- Si4O5N2-on-silicon system with (001) substrate orientation, Si atom (bonded to 3 Si at 2.37 to 2.45 Å; 3.2 Å from the defect's centre; 0.8 Å into the Si from the interface) at an O vacancy with added F (charge -1; 2.1 Å into the amorphous Si4O5N2 from the interface) in a stack: HSE06 (remark: one small model of the interface) ground-state IAO charge of Si -0.32 e
- HfO2 on Si(001), Si atom (bonded to 1 O at 1.72 Å and 2 Si at 2.40 to 2.42 Å; 2.1 Å from the defect's centre; 0.3 Å into the Si from the interface) at an O vacancy with added 2 H (charge +2; 1.4 Å into the amorphous HfO2 from the interface) in a stack: HSE06 (remark: one small model of the interface; the passivant doesn't stay bonded at the defect) ground-state IAO charge of Si 0.43 e
- Al2O3-on-silicon system with (001) substrate orientation, Si atom (bonded to 1 H at 1.67 Å and 4 Si at 2.35 to 2.53 Å; bonded to the added H; 8.4 Å into the Si from the interface) at interstitial H (charge -1; 7.4 Å into the Si from the interface) in a stack: HSE06 (remark: one small model of the interface) ground-state IAO charge of Si 0.08 e
- HfO2/SiO2 on Si(001), Si atom (bonded to 1 O at 1.68 Å and 3 Si at 2.39 to 2.54 Å; 1.3 Å from the defect's centre; 0.4 Å into the Si from the Si/SiO2 interface at the channel's lower face) at an O vacancy (charge 0; 0.2 Å into the Si from the Si/SiO2 interface at the channel's lower face) in a stack: HSE06 (remark: one small model of the interface) ground-state IAO charge of Si 0.54 e
- SiO2-covered 4H-SiC(1-100), Si atom (bonded to 3 C at 1.80 Å; 0.0 Å from the defect's centre; 0.6 Å into the 4H-SiC from the interface) at a Si dangling bond (backed by three C) (charge +1; 0.6 Å into the 4H-SiC from the interface) in a stack: HSE06 (remark: one small model of the interface) ground-state IAO charge of Si 1.21 e
- interface model of orthorhombic Hf0.5Zr0.5O2(100) on a-SiO2, Si atom (bonded to 2 O at 1.65 to 1.74 Å, 1 Hf at 2.60 Å and 1 Zr at 2.76 Å; 1.0 Å from the defect's centre; 0.1 Å into the amorphous SiO2 from the interface) at an O vacancy (charge -2; 0.4 Å into the orthorhombic Hf0.5Zr0.5O2 from the interface) in a stack: HSE06 (remark: one small model of the interface; the alloy is an ordered stand-in) ground-state IAO charge of Si 0.50 e
- SiO2 on Si0.75Ge0.25(110) pseudomorphic to Si, Si atom (bonded to 3 O at 1.62 to 1.64 Å and 1 Si at 2.41 Å; 1.2 Å from the defect's centre; 4.0 Å into the amorphous SiO2 from the interface) at an O vacancy (charge 0; 3.4 Å into the amorphous SiO2 from the interface) in a stack: HSE06 (remark: one small model of the interface) ground-state IAO charge of Si 1.39 e
- SiO2 on (001) silicon under 1.5% in-plane biaxial compression, Si atom (bonded to 3 O at 1.61 to 1.64 Å and 1 Si at 2.39 Å; 1.2 Å from the defect's centre; 3.3 Å into the amorphous SiO2 from the interface) at an O vacancy (charge 0; 2.7 Å into the amorphous SiO2 from the interface) in a stack: HSE06 (remark: one small model of the interface) ground-state IAO charge of Si 1.40 e
- SiO2 on polar GaN surfaces, Si atom (bonded to 3 O at 1.58 to 1.60 Å and 1 F at 1.68 Å; bonded to the added F; 2.0 Å into the amorphous SiO2 from the interface at the Ga face (0001) of GaN) at an O vacancy with added F (charge +1; 1.0 Å into the amorphous SiO2 from the interface at the Ga face (0001) of GaN) in a stack: HSE06 (remark: one small model of the interface) ground-state IAO charge of Si 1.85 e